DFT results

Crystal, Theory, Remark, Result
"amorphous aluminum silicon barium germanium oxide (Si/(Al+Si+Ba+Ge) = 0.28, Ba/(Al+Si+Ba+Ge) = 0.22, Ge/(Al+Si+Ba+Ge) = 0.21)", r²SCAN+rVV10, a learned potential made the glass, material density 3.628 g/cc; Young's modulus E 59.4 GPa; mean cationic coordination number ⟨CN⟩ 4.87; mean bond length 2.108 Å; formation energy -2.86 eV atom⁻¹
"amorphous Sb-Se-As-S (24 at.% Se, 17 at.% As and 9 at.% S, balance Sb)", r²SCAN with HSE06's shift, a learned potential made the glass, refractive index (1550 nm) 4.587
amorphous Ge44Se38Te18, r²SCAN with HSE06's shift, a learned potential made the glass, refractive index (1550 nm) 3.578
amorphous As32Ge24Te44, r²SCAN with HSE06's shift, a learned potential made the glass, refractive index (1550 nm) 4.309
"amorphous SiMgON (34.9 at.% Si, 3.5 at.% Mg, 38.2 at.% O and 23.4 at.% N)", r2SCAN meta-GGA, a learned potential made the glass, static relative permittivity εr 6.24
"amorphous Co-Ta (17 at.% Ta, balance Co)", r2SCAN meta-GGA, a learned potential made the glass, material density 11.01 g/cc; mean coordination 12.5; mean bond length 2.573 Å; formation energy 0.0643 eV atom⁻¹
amorphous Hf53Al47 oxynitride with 20% N, r²SCAN+rVV10, a learned potential made the glass, material density 7.208 g/cc; Young's modulus E 163 GPa; mean cationic coordination number ⟨CN⟩ 5.35; mean bond length 2.006 Å; formation energy -3.07 eV atom⁻¹
amorphous IGZO (Zn:Ga:In = 55:32:13), r²SCAN+rVV10, a learned potential made the glass, material density 5.617 g/cc; Young's modulus E 96.0 GPa; mean cationic coordination number ⟨CN⟩ 4.45; mean bond length 1.977 Å; formation energy -1.74 eV atom⁻¹
"amorphous Te-Se-Ag-Sb (26 at.% Se, 20 at.% Ag and 16 at.% Sb, balance Te)", r²SCAN with HSE06's shift, "a learned potential made the glass; this method failed a lab check: Tauc gap, between like materials", computed E_Tauc 0.478 eV
"amorphous SiBC (atomic ratio Si:B:C = 35:49:16, mass density 2.464 g cm⁻³)", r²SCAN+rVV10, a learned potential made the glass, Young's modulus E 208 GPa; mean bond length 1.931 Å; formation energy 0.306 eV atom⁻¹; pressure (−Tr(σ)/3) -3.7 GPa
"amorphous lanthanum zirconium hafnium oxide (Zr/(La+Zr+Hf) = 0.37, Hf/(La+Zr+Hf) = 0.23)", r²SCAN with HSE06's shift, a learned potential made the glass, computed E_Tauc 5.27 eV; refractive index (633 nm) 2.095
"amorphous zirconium lanthanum titanium oxide (La/(Zr+La+Ti) = 0.32, Ti/(Zr+La+Ti) = 0.29)", r²SCAN+rVV10, a learned potential made the glass, material density 5.367 g/cc; Young's modulus E 104 GPa; mean cationic coordination number ⟨CN⟩ 6.43; mean bond length 2.225 Å; formation energy -3.63 eV atom⁻¹
"amorphous Te-Ge-Sb-Se (28 at.% Ge, 27 at.% Sb and 6 at.% Se, balance Te)", r²SCAN with HSE06's shift, a learned potential made the glass, refractive index (1550 nm) 5.033
amorphous Zn65In20Ga15 oxide, r2SCAN meta-GGA, a learned potential made the glass, static relative permittivity εr 13.3
amorphous Ta47Si32Y15W6, r2SCAN meta-GGA, a learned potential made the glass, material density 10.60 g/cc; mean coordination 11.9; mean bond length 2.963 Å; formation energy -0.238 eV atom⁻¹
"amorphous titanium aluminum hafnium oxide (Al/(Ti+Al+Hf) = 0.42, Hf/(Ti+Al+Hf) = 0.13)", r2SCAN meta-GGA, a learned potential made the glass, static relative permittivity εr 17.0
"amorphous niobium titanium silicon tellurium oxide (Ti/(Nb+Ti+Si+Te) = 0.2, Te/(Nb+Ti+Si+Te) = 0.11, Si/(Nb+Ti+Si+Te) = 0.07)", r2SCAN meta-GGA, a learned potential made the glass, static relative permittivity εr 21.5
"amorphous MgSiON (21.2 at.% Mg, 21.2 at.% Si, 45.5 at.% O and 12.1 at.% N)", r2SCAN meta-GGA, a learned potential made the glass, formation energy -2.501 eV atom⁻¹
"amorphous Se-Ge (7 at.% Ge, balance Se)", r²SCAN+rVV10, a learned potential made the glass, material density 4.181 g/cc; Young's modulus E 11.9 GPa; mean coordination 2.14; mean bond length 2.364 Å; formation energy 0.0288 eV atom⁻¹
amorphous hafnium germanium silicon oxide (Hf0.58Ge0.3Si0.12O2), r²SCAN+rVV10, a learned potential made the glass, material density 6.755 g/cc; Young's modulus E 105 GPa; mean cationic coordination number ⟨CN⟩ 5.38; mean bond length 1.984 Å; formation energy -3.01 eV atom⁻¹
"amorphous Se-As-Sb (24 at.% As and 7 at.% Sb, balance Se)", r²SCAN+rVV10, a learned potential made the glass, material density 4.532 g/cc; Young's modulus E 15.1 GPa; mean bond length 2.460 Å; formation energy -0.0271 eV atom⁻¹
amorphous tin aluminum oxide (Al/(Sn+Al) = 0.28), r²SCAN+rVV10, a learned potential made the glass, material density 5.868 g/cc; Young's modulus E 135 GPa; mean cationic coordination number ⟨CN⟩ 5.56; mean bond length 2.010 Å; formation energy -2.09 eV atom⁻¹
"amorphous SiBON (30.8 at.% Si, 11.4 at.% B, 15.6 at.% O and 42.2 at.% N)", r²SCAN with HSE06's shift, a learned potential made the glass, computed E_Tauc 4.53 eV; refractive index (633 nm) 1.882
amorphous Sn64Zr30Zn6 oxide, r2SCAN meta-GGA, a learned potential made the glass, static relative permittivity εr 14.6
"amorphous Si0.361C0.295N0.344:H (39 at.% H, mass density 2.007 g cm⁻³)", r²SCAN with HSE06's shift, a learned potential made the glass; this method failed a lab check: refractive index, refractive index (633 nm) 1.940
"amorphous tantalum aluminum titanium oxide (Al/(Ta+Al+Ti) = 0.31, Ti/(Ta+Al+Ti) = 0.11)", r²SCAN+rVV10, a learned potential made the glass, material density 6.094 g/cc; Young's modulus E 104 GPa; mean cationic coordination number ⟨CN⟩ 5.22; mean bond length 1.910 Å; formation energy -3.09 eV atom⁻¹
amorphous Ta54Ti36Hf10 oxide, r²SCAN with HSE06's shift, a learned potential made the glass, computed E_Tauc 4.39 eV; refractive index (633 nm) 2.204
"amorphous SiAlMgBON (14.6 at.% Si, 12.4 at.% Al, 10.2 at.% Mg, 7.1 at.% B, 29.5 at.% O and 26.2 at.% N)", r2SCAN meta-GGA, a learned potential made the glass, static relative permittivity εr 8.09
"amorphous Fe-B-P-Co (8 at.% B, 7 at.% P and 6 at.% Co, balance Fe)", r2SCAN meta-GGA, a learned potential made the glass, material density 7.392 g/cc; mean coordination 12.4; mean bond length 2.534 Å; formation energy 0.00319 eV atom⁻¹
amorphous As17In11Se72, r2SCAN meta-GGA, a learned potential made the glass, static relative permittivity εr 12.2
"amorphous barium silicon lanthanum oxide (Si/(Ba+Si+La) = 0.38, La/(Ba+Si+La) = 0.23)", r²SCAN+rVV10, a learned potential made the glass, material density 4.740 g/cc; Young's modulus E 54.2 GPa; mean cationic coordination number ⟨CN⟩ 5.93; mean bond length 2.411 Å; formation energy -3.32 eV atom⁻¹
"amorphous zinc indium tungsten tin oxide (In/(Zn+In+W+Sn) = 0.17, W/(Zn+In+W+Sn) = 0.14, Sn/(Zn+In+W+Sn) = 0.05)", r2SCAN meta-GGA, a learned potential made the glass, static relative permittivity εr 13.6